Computed values

crystal  system  functional  remark  ionisation energy of occupied level 13, counted from the highest, degenerate levels grouped [eV]
gaseous InMe(NH2)  name: amido(methyl)indium  G0W0@ωB97X-D3(BJ)//ωB97X-D3(BJ)  not checked against measurements  25.6